Calculations on AlB2-type HfB$_2$ (#191) with PBE (remark: without LO-TO splitting) yield a highest zone-center phonon frequency of 800 cm⁻¹.